r2SCAN with HSE06 band edges gives cobalt at an interstitial site in cubic dysprosium oxide (growth conditions chosen to minimise the dopant's formation energy, Co chemical potential 0 eV referenced to the element) (remark: a lower state may be missing; the guest's 4f shell is frozen; not checked against measurements) an energy of formation for net charge +3 with the electron chemical potential at the VBM of -4.49 eV, an energy of formation for net charge +2 with the electron chemical potential at the VBM of -3.27 eV, an energy of formation for net charge +1 with the electron chemical potential at the VBM of -0.73 eV, an energy of formation for net charge 0 with the electron chemical potential at the VBM of 3.94 eV, an energy of formation for net charge -1 with the electron chemical potential at the VBM of 8.55 eV and an energy of defect formation with the Fermi level at the gap centre of 1.99 eV. r2SCAN+rVV10 with HSE06 band edges predicts that a substitutional erbium impurity at the aluminum site in aluminum antimonide (dopant-favourable growth limit, (Δμ_Er, Δμ_Al) = (-2.17, 0) eV with respect to the elements) (remark: the guest's 4f shell is frozen; not checked against measurements) has an energy of formation for net charge +2 with the electron chemical potential at the VBM of 2.35 eV, an energy of formation for net charge 0 with the electron chemical potential at the VBM of 2.00 eV, an energy of formation for net charge -1 with the electron chemical potential at the VBM of 4.12 eV, an energy of formation for net charge -2 with the electron chemical potential at the VBM of 6.22 eV and an energy of defect formation with the Fermi level at the gap centre of 2.00 eV. r2SCAN+rVV10 with HSE06 band edges gives a substitutional platinum impurity at the molybdenum site in 2H-molybdenum ditelluride (dopant-favourable growth limit, (Δμ_Pt, Δμ_Mo) = (-0.57, -0.2) eV with respect to the elements) (remark: not checked against measurements) an energy of formation for net charge +2 with the electron chemical potential at the VBM of 1.81 eV, an energy of formation for net charge +1 with the electron chemical potential at the VBM of 1.88 eV, an energy of formation for net charge 0 with the electron chemical potential at the VBM of 2.37 eV, an energy of formation for net charge -1 with the electron chemical potential at the VBM of 3.17 eV, an energy of formation for net charge -2 with the electron chemical potential at the VBM of 4.23 eV and an energy of defect formation with the Fermi level at the gap centre of 2.37 eV. r2SCAN with HSE06 band edges gives a substitutional nickel impurity at the zinc site in MgZn$_7$Se$_8$ (F-43m, No. 216) (ordered alloy, Wyckoff 24g, coordinated by 4 Se at an average distance of 2.46 Å, most favourable growth limit, chemical potentials relative to the elemental phases of -0.33 eV (Ni) and -1.31 eV (Zn)) (remark: a lower state may be missing; the defect may not keep this charge in a larger cell; not checked against measurements) an energy of formation for net charge +2 with the electron chemical potential at the VBM of 0.74 eV. r2SCAN with HSE06 band edges + a hydrogenic model with r2SCAN's band mass predicts that a substitutional iridium impurity at the indium site in indium nitride (μ_Ir = -1.17 eV and μ_In = 0 eV, referenced to the elements) (remark: an unsure finite-size correction; not checked against measurements) has an energy of formation for net charge +1 with the electron chemical potential at the VBM of 2.79 eV and an energy of formation for net charge 0 with the electron chemical potential at the VBM of 3.46 eV. r2SCAN+rVV10 with HSE06 band edges predicts that a substitutional tungsten impurity at the bismuth site in alpha-bismuth telluride (dopant-favourable growth limit, (Δμ_W, Δμ_Bi) = (0, -0.42) eV with respect to the elements) (remark: not checked against measurements) has an energy of formation for net charge +3 with the electron chemical potential at the VBM of 1.17 eV, an energy of formation for net charge +2 with the electron chemical potential at the VBM of 1.27 eV, an energy of formation for net charge +1 with the electron chemical potential at the VBM of 1.40 eV, an energy of formation for net charge 0 with the electron chemical potential at the VBM of 1.67 eV and an energy of defect formation with the Fermi level at the gap centre of 1.67 eV. r2SCAN+rVV10 with HSE06 band edges gives gold at an interstitial site in wurtzite cadmium selenide (growth conditions chosen to minimise the dopant's formation energy, Au chemical potential 0 eV referenced to the element) (remark: a lower state may be missing; the defect may not keep this charge in a larger cell; not checked against measurements) an energy of formation for net charge +2 with the electron chemical potential at the VBM of 0.81 eV. r2SCAN+rVV10 with HSE06 band edges predicts that platinum at an interstitial site in BiSbTe$_3$ (P2/m, No. 10) (ordered alloy, under the most favorable growth conditions for the defect, Δμ_Pt = -1.14 eV relative to the elemental phase) (remark: an unsure finite-size correction; a lower state may be missing; the defect may not keep this charge in a larger cell; not checked against measurements) has an energy of formation for net charge +4 with the electron chemical potential at the VBM of 2.29 eV, an energy of formation for net charge +3 with the electron chemical potential at the VBM of 2.17 eV and an energy of formation for net charge +1 with the electron chemical potential at the VBM of 2.01 eV. r2SCAN with HSE06 band edges gives a substitutional rhenium impurity at the zinc site in zinc-blende ZnS (μ_Re = 0 eV and μ_Zn = 0 eV, referenced to the elements) (remark: not checked against measurements) an energy of formation for net charge +2 with the electron chemical potential at the VBM of 1.69 eV, an energy of formation for net charge +1 with the electron chemical potential at the VBM of 2.48 eV, an energy of formation for net charge 0 with the electron chemical potential at the VBM of 4.80 eV, an energy of formation for net charge -1 with the electron chemical potential at the VBM of 8.04 eV and an energy of defect formation with the Fermi level at the gap centre of 4.17 eV. HSE06 predicts that chlorine at an interstitial site in ferroelectric lithium niobate (R3c, No. 161) (μ$_i$ = μ$_i$(pure element) for every species) (remark: a lower state may be missing; not checked against measurements) has an energy of formation for net charge -1 with the electron chemical potential at the VBM of 7.09 eV. r2SCAN+rVV10 with HSE06 band edges predicts that Ti on Ge's site in Ge4Se3S (P-1) (an ordered alloy, on the 2i site with 1 S + 2 Se neighbours at a mean 2.53 Å, with chemical potentials relative to the elements of 0 eV for Ti and 0 eV for Ge) (remark: the defect may not keep this charge in a larger cell; not checked against measurements) has an energy of formation for net charge -2 with the electron chemical potential at the VBM of 1.42 eV. r2SCAN+rVV10 with HSE06 band edges + a hydrogenic model with r2SCAN's band mass predicts that a substitutional vanadium impurity at the molybdenum site in 3R-molybdenum disulfide (dopant-favourable growth limit, (Δμ_V, Δμ_Mo) = (-3.09, -2.86) eV with respect to the elements) (remark: not checked against measurements) has an energy of formation for net charge 0 with the electron chemical potential at the VBM of 0.33 eV. r2SCAN with HSE06 band edges gives iron at an interstitial site in HZO (P2$_1$, No. 4) (ordered alloy, under the most favorable growth conditions for the defect, Δμ_Fe = 0 eV relative to the elemental phase) (remark: a lower state may be missing; an unsure finite-size correction; not checked against measurements) an energy of formation for net charge +5 with the electron chemical potential at the VBM of -6.61 eV. r2SCAN+rVV10 with HSE06 band edges gives Ge on Sb's site in Al4Sb3As (P-43m) (an ordered alloy, in the growth that favours it most, with chemical potentials relative to the elements of 0 eV for Ge and -0.48 eV for Sb) (remark: not checked against measurements) an energy of formation for net charge 0 with the electron chemical potential at the VBM of 0.89 eV, an energy of formation for net charge -1 with the electron chemical potential at the VBM of 1.00 eV and an energy of defect formation with the Fermi level at the gap centre of 0.29 eV. HSE06 gives chlorine at an interstitial site in InAl$_3$P$_4$ (P-43m, No. 215) (ordered alloy, elemental reference states for all atomic chemical potentials) (remark: a lower state may be missing; the guest may have taken a host atom's site; not checked against measurements) an energy of formation for net charge +3 with the electron chemical potential at the VBM of 0.64 eV. HSE06 gives aluminum at an interstitial site in α-silicon nitride (μ$_i$ = μ$_i$(pure element) for every species) (remark: a lower state may be missing; an unsure finite-size correction; not checked against measurements) an energy of formation for net charge -5 with the electron chemical potential at the VBM of 29.57 eV.